Calculated properties

| compound | space group | functional | 400–700 nm absorption cross section per volume of a sphere in water in the small-particle limit [μm²/μm³] | 700–1350 nm absorption cross section per volume of a sphere in water in the small-particle limit [μm²/μm³] |
|---|---|---|---|---|
| AuAg₂K₂ | No. 71 | r2SCAN | 32 | 11 |
| MnFe5 | Cmmm | r2SCAN | 16 | 7.1 |
| RhCaAs₂ | No. 139 | r2SCAN | 21 | 4.3 |
| ZnMoTi₂ | No. 225 | r2SCAN | 11 | 2.8 |
| Sr₆Sb₃O₂ | No. 139 | r²SCAN+rVV10 | 3.7 | 10 |
| CrN | No. 187 | r2SCAN | 11 | 5.8 |
| GaAgCa₄ | No. 123 | r2SCAN | 56 | 5.0 |
| AgBa₃ | No. 71 | r2SCAN | 35 | 10 |
| YNiIr2Si2 | Imma | r2SCAN | 14 | 5.2 |
| Pt₃Hf₂Mg₂ | No. 166 | r2SCAN | 23 | 4.9 |
| CuCa | No. 63 | r2SCAN | 38 | 6.3 |
| ZnIrMo | No. 99 | r2SCAN | 7.8 | 3.7 |